Calculated properties

Compound, Symmetry, Method, Remark, Energy of mixing from AlN and InN in the Fm-3m structure [meV/atom]
InAlN2, P4/mmm, revPBE, doubtful: it includes the strain energy of another functional's geometry, 324.2
InAl3N4, Pm-3m, r2SCAN+D3(BJ), -, 295.0
In3AlN4, Pm-3m, PBE+D3, doubtful: the cell and its end members may not have kept one structure, 209.4